First-principles data

O interstitial in amorphous InGaZnO₄, site forming a peroxide in charge state 0, one O bonded to Ga (1.88 Å) and Zn (2.07 Å), the other to two Zn (2.00 and 2.22 Å) by HSE06 (relaxed in HSE06) (remark: a learned potential made the glass; not checked against measurements, and a related check on crystals missed; one site in one model; includes a lasting rearrangement of the glass) -> transition level below conduction band (-1/-2) 1.55 eV, transition level above valence band (0/-2) 1.54 eV, transition level above valence band (-1/-2) 1.09 eV